Calculated properties

* 4H-SiC (P63mc), Rh on Si's site, 4H polytype, charge -1, spin 1, on the hexagonal site of Si, about Cs symmetry, nucleus: C with 4 Si at 1.87 to 1.89 Å, 4.77 Å from the atom with the most spin, mean of 4 alike: HSE06 (remark: the ground state is unsure) ¹³C hyperfine A-tensor eigenvalue closest to zero 6.26 MHz, ¹³C hyperfine tensor eigenvalue with the second-largest absolute value 6.28 MHz, ¹³C hyperfine tensor eigenvalue with the largest absolute value 8.81 MHz, core polarisation term of the ¹³C isotropic HFCC -0.66 MHz
* ferroelectric orthorhombic HfO2, N substitutional on O adjacent to a Sr substitutional on Hf, charge 0, spin 1/2, on the O site with 3 Hf at a mean 2.10 Å, about C1 symmetry, nucleus: Hf with 7 O at 1.99 to 2.66 Å and 1 N at 2.17 Å, 2.17 Å from the atom with the most spin: PBEsol on HSE06 geometries (remark: the electron may be partly the host's own; the isotropic part lacks core polarization) Hf-177 isotropic HFCC -14.0 MHz, ¹⁷⁷Hf anisotropic hyperfine parameter b (A∥ = a + 2b) 0.95 MHz
* CH3 adsorbed on the MeCp-precovered Ru(0001) surface (1.9 MeCp/nm²), slab area 1.59 × 10⁻¹⁴ cm² per cell: r2SCAN+rVV10//rev-vdW-DF2 (remark: the same calculation in rev-vdW-DF2 missed its lab check on clean surfaces) binding energy to the surface (negative if bound) -2.26 eV
* O at the Σ5 (001) twist grain boundary in fcc Rh, substituting for Rh 0.4 Å from the boundary plane, one solute atom per 0.72 nm²: r²SCAN (remark: this method missed its lab check; the solute relaxes over 1 Å off that site) E_seg relative to an interstitial site in bulk Rh (negative if bound) -1.04 eV
* HfZrO4 (Pc), La on Hf's site next to Ta on Hf's site, polar orthorhombic phase, Hf and Zr in alternate (001) planes, charge +1, spin 1/2, about C1 symmetry, nucleus: Zr with 7 O at 2.03 to 2.29 Å, 4.03 Å from the atom with the most spin: HSE06 (remark: a lower, rearranged state exists; the isotropic part is numerically unsure by about 3 MHz; the isotropic part lacks core polarization) smallest-magnitude principal value of the ⁹¹Zr hyperfine tensor -8.54 MHz, zirconium-91 principal hyperfine coupling (intermediate in magnitude) -8.73 MHz, zirconium-91 principal hyperfine coupling (largest in magnitude) -24.8 MHz
* zinc-blende GaAs (F-43m), Ir on Ga's site, charge +1, spin 1/2, about C3v symmetry, nucleus: Ir with 4 As at 2.38 to 2.40 Å, part of the defect and with the most spin: DD-PBE0 on HSE06 geometries (remark: sensitive to the k-mesh) ∫(ρ↑ − ρ↓) dV over the atom's Voronoi cell 0.390 electrons
* a-InGaZnO (In:Ga:Zn = 5:1:6), O atom (neighbours Zn at 1.95 Å (which has 4 O), Zn at 1.98 Å (4 O), In at 2.13 Å (5 O), Zn at 2.21 Å (4 O); 2.35 Å from the defect) at an O vacancy (charge +2; the missing O was bonded to 2 In and 2 Zn; nearest metals In at 2.2 Å, Zn at 2.5 Å, Zn at 2.5 Å, Zn at 2.9 Å and Zn at 3.2 Å), broadened by 1 eV, energy scale aligned to the experimental peak of ZnO: r2SCAN with a full core hole (remark: not checked against measurements; a learned potential made the glass; includes a lasting rearrangement of the glass) peak absorption cross section at the oxygen K edge (1st peak out of 2) 1.44 Mb, oxygen K-edge photoabsorption cross section at peak 2 of 2 0.49 Mb
* CH3CH2OH* → CH3CHOH* + H* on Ir(111) precovered with 7.8 CO/nm², slab area 1.03 × 10⁻¹⁴ cm² per cell: rev-vdW-DF2 (remark: not checked against measurements; the layer rearranges into a higher form than its reference, and a lower one may exist) reaction energy E_rxn, non-interacting separate adsorbates 0.17 eV
* gas-phase reaction In(CH3)(OH)2 + H2O → In(OH)3 + CH4: transition-state theory with Eckart tunneling on ωB97M-V//ωB97X-D3(BJ) (remark: this method missed its lab check on rates) log₁₀ of the second-order rate constant (cm³ molecule⁻¹ s⁻¹) in the infinite-pressure limit at 100 °C -24.2, log₁₀ of the second-order rate constant (cm³ molecule⁻¹ s⁻¹) in the infinite-pressure limit at 200 °C -22.0, log₁₀ of the second-order rate constant (cm³ molecule⁻¹ s⁻¹) in the infinite-pressure limit at 300 °C -20.5, log₁₀ of the second-order rate constant (cm³ molecule⁻¹ s⁻¹) in the infinite-pressure limit at 400 °C -19.4
* Si3H8 + F → SiH3SiH2SiH2 + HF reaction with all species adsorbed on Si/Ti-terminated Ti5Si3(0001): harmonic transition-state theory on optB88-vdW//rev-vdW-DF2 (remark: the same calculation in rev-vdW-DF2 missed its lab check on barriers; the program warned about an electronic state; a much lower path may exist; only an estimate, as no saddle converged) log10 of the site-normalized forward rate constant in s⁻¹ at unit coverages, 200 °C -12.6, log10 of the site-normalized forward rate constant in s⁻¹ at unit coverages, 300 °C -8.2, log10 of the site-normalized forward rate constant in s⁻¹ at unit coverages, 400 °C -5.0
* a 4-atom Cu cluster on bare monoclinic WO3(001), unreacted with the surface: rev-vdW-DF2 (remark: the same calculation in r2SCAN+rVV10 missed its lab check; the flat form isn't level) heaped or upright form energy, taken relative to the flat-lying form 0.00 eV
* m-ZrO2, Si substitutional on Zr adjacent to an Y substitutional on Zr, global-minimum configuration found for each charge state: HSE06 (remark: not checked against measurements) relaxation volume (charge state -1, electron reservoir at the VBM) 9.5 Å³, relaxation volume in charge state -1 with the Fermi level at the conduction band minimum 10.1 Å³, linear strain dependence of the formation energy under in-plane biaxial tension on (001), defect charge -1, Fermi level pinned at the valence band edge -15 meV/%, first derivative of the defect formation energy with respect to tensile strain, [100] uniaxial stress, q = -1, Fermi level pinned at the top of the valence band -50 meV/%